Task: estimate the r²SCAN result for V-doped Ge (Fd-3m, 3.12 at.% substitutional V, 1.4×10²¹ cm⁻³) (periodic array of neutral dopants, at the undoped r2SCAN lattice, no spin-orbit coupling, conduction band edge taken at L) (remark: not checked against measurements).
Answer: majority-spin V d level center in the VB relative to the VBM -0.66 eV, bottom of the majority-spin V d level in the valence band (above the valence band edge) -1.25 eV, upper edge of the majority-spin V d band in the valence band, relative to the VBM -0.40 eV, occupation of the V d state in the valence band, majority-spin channel 100 % and share on V of the majority-spin V d level in the valence band 53 %